Simulation summary

crystal & symmetry & case & theory & ²⁷Al C$_Q$ [MHz] & Voronoi atomic spin population ρ [electrons] \\
\hline
alpha-Al2O3 & R-3c & interstitial Ni, charge +1, spin 1/2, about Ci symmetry, nucleus: Al with 6 O at 1.83 to 1.99 Å, 3.7 Å from the atom with the most spin, mean of 2 alike & r2SCAN on HSE06 geometries & -3.71 & -0.001 \\